Calculated properties

MACE-MPA-0 (machine-learned potential) run on Zr4C3N in Pm-3m finished: shear modulus (Hill average) = 189.7 GPa, Young's modulus (Hill average) = 460.9 GPa, elastic constant C11 = 536.5 GPa, elastic constant C12 = 135.6 GPa, elastic constant C44 = 182.9 GPa
PBE run on Rb5NaSe3 in P-62m, hexagonal finished: formation energy = -0.93 eV per atom